Computed values

crystal & symmetry & method & result \\
\hline
tetragonal K$_4$TcO$_5$ & I4, #79 & r2SCAN & mean Bader basin volume (K) 19.9 Å³; mean Bader basin volume (Tc) 10.9 Å³; mean Bader basin volume (O) 16.9 Å³ \\
C10H14CuN2O6Se & P-1 & r2SCAN+rVV10 & mean Bader basin volume (N) 12.3 Å³; mean Bader basin volume (H) 4.0 Å³; mean Bader basin volume (Cu) 10.9 Å³; mean Bader basin volume (C) 10.1 Å³; mean Bader basin volume (O) 16.9 Å³; mean Bader basin volume (Se) 17.9 Å³ \\
NbNiRh & Amm2 & r2SCAN & mean Bader basin volume (Nb) 12.8 Å³; mean Bader basin volume (Ni) 12.6 Å³; mean Bader basin volume (Rh) 16.8 Å³ \\
cubic Pt$_6$Cu$_2$B & Fm$\bar{3}$m, #225 & r2SCAN & mean Bader basin volume (Pt) 16.7 Å³; mean Bader basin volume (Cu) 10.8 Å³; mean Bader basin volume (B) 4.5 Å³ \\
orthorhombic Y$_2$Te$_3$ & Fddd, #70 & r2SCAN+rVV10 & mean Bader basin volume (Y) 16.3 Å³; mean Bader basin volume (Te) 46.7 Å³ \\
orthorhombic BaMg$_4$Zn$_2$ & Cmmm, #65 & r2SCAN & mean Bader basin volume (Ba) 29.2 Å³; mean Bader basin volume (Mg) 17.4 Å³; mean Bader basin volume (Zn) 38.3 Å³ \\
tetragonal La$_5$Ga$_2$Si & I4/mcm, #140 & r2SCAN & mean Bader basin volume (La) 27.4 Å³; mean Bader basin volume (Ga) 30.4 Å³; mean Bader basin volume (Si) 35.9 Å³ \\
Ca2Au3Ga4Al & P-4m2 & r2SCAN & mean Bader basin volume (Ca) 14.2 Å³; mean Bader basin volume (Au) 27.7 Å³; mean Bader basin volume (Ga) 18.7 Å³; mean Bader basin volume (Al) 12.3 Å³ \\
monoclinic TiVO$_4$ & P2/c, #13 & r2SCAN+U & mean Bader basin volume (Ti) 6.9 Å³; mean Bader basin volume (V) 6.8 Å³; mean Bader basin volume (O) 11.6 Å³ \\
tetragonal La$_2$Pt$_6$AlB & I4mm, #107 & r2SCAN & mean Bader basin volume (La) 19.2 Å³; mean Bader basin volume (Pt) 21.8 Å³; mean Bader basin volume (Al) 4.8 Å³; mean Bader basin volume (B) 7.6 Å³ \\
monoclinic Ti$_2$NiPd & Pm, #6 & r2SCAN & mean Bader basin volume (Ti) 10.6 Å³; mean Bader basin volume (Ni) 16.9 Å³; mean Bader basin volume (Pd) 19.9 Å³ \\
orthorhombic Fe$_3$Co & Cmmm, #65 & r2SCAN & mean Bader basin volume (Fe) 11.4 Å³; mean Bader basin volume (Co) 11.6 Å³ \\
monoclinic Sc$_2$PtGe & P2$_1$/m, #11 & r2SCAN & mean Bader basin volume (Sc) 11.2 Å³; mean Bader basin volume (Pt) 28.5 Å³; mean Bader basin volume (Ge) 25.5 Å³ \\
InBiNa$_{2}$I$_{6}$ & R3 & r2SCAN+rVV10 & mean Bader basin volume (Na) 10.2 Å³; mean Bader basin volume (Bi) 24.9 Å³; mean Bader basin volume (In) 30.9 Å³; mean Bader basin volume (I) 53.5 Å³ \\
cubic HfNiRhIn & F$\bar{4}$3m, #216 & r2SCAN & mean Bader basin volume (Hf) 13.2 Å³; mean Bader basin volume (Ni) 14.8 Å³; mean Bader basin volume (Rh) 19.8 Å³; mean Bader basin volume (In) 16.4 Å³ \\
tetragonal Mn$_2$PdPt & I4/mmm, #139 & r2SCAN & mean Bader basin volume (Mn) 10.8 Å³; mean Bader basin volume (Pd) 16.9 Å³; mean Bader basin volume (Pt) 20.2 Å³ \\
BaIn2As2 & P63/mmc & r2SCAN+rVV10 & mean Bader basin volume (Ba) 27.4 Å³; mean Bader basin volume (In) 27.3 Å³; mean Bader basin volume (As) 33.6 Å³ \\
trigonal Cs$_3$Ag$_2$SrBr$_9$ & P$\bar{3}$m1, #164 & r2SCAN+rVV10 & mean Bader basin volume (Cs) 39.8 Å³; mean Bader basin volume (Ag) 17.0 Å³; mean Bader basin volume (Sr) 18.2 Å³; mean Bader basin volume (Br) 37.8 Å³ \\
trigonal Rb$_3$ICl$_2$ & P$\bar{3}$m1, #164 & r2SCAN+rVV10 & mean Bader basin volume (Rb) 29.5 Å³; mean Bader basin volume (I) 60.4 Å³; mean Bader basin volume (Cl) 40.9 Å³ \\
orthorhombic Pd$_6$Cu$_5$P & Immm, #71 & r2SCAN & mean Bader basin volume (Pd) 15.2 Å³; mean Bader basin volume (Cu) 11.2 Å³; mean Bader basin volume (P) 12.1 Å³ \\
hexagonal Ca$_6$VN$_5$ & P6$_3$/mcm, #193 & r2SCAN & mean Bader basin volume (Ca) 13.7 Å³; mean Bader basin volume (V) 20.5 Å³; mean Bader basin volume (N) 21.0 Å³ \\
GaCr5Se8 & F-43m & r2SCAN & mean Bader basin volume (Ga) 15.6 Å³; mean Bader basin volume (Cr) 11.9 Å³; mean Bader basin volume (Se) 28.0 Å³ \\
cubic Au$_4$Bi$_3$Sb & Pm$\bar{3}$m, #221 & r2SCAN+rVV10 & mean Bader basin volume (Au) 24.9 Å³; mean Bader basin volume (Bi) 24.1 Å³; mean Bader basin volume (Sb) 23.9 Å³ \\
tetragonal LaThTaN$_4$ & I4mm, #107 & r2SCAN & mean Bader basin volume (La) 19.0 Å³; mean Bader basin volume (Th) 18.9 Å³; mean Bader basin volume (Ta) 9.3 Å³; mean Bader basin volume (N) 13.9 Å³ \\